Computed values

Fe1 In2 Mn1 O6 (space group Pmmn, orthorhombic) | r2SCAN+U | volume 11.7 Å³/atom